compound  symmetry  system  functional  result
LaSc5O9  Cm  -  r2SCAN meta-GGA  shortest La–neighbor distance in the first coordination shell 2.279 angstrom; distance from La to its farthest first-shell neighbor 2.571 angstrom
tetragonal MoW₃Si₈  P4/mmm  -  HSE06 hybrid DFT  theoretical band-gap energy 0.00 eV
BeHg2Se2Te  Imm2  -  HSE06 hybrid DFT  electron effective mass 0.08 mₑ
SrAgIn  Imm2  -1.5% biaxial strain in the (001) plane  DFT (PBEsol)  V/N 26.1 Å^3/atom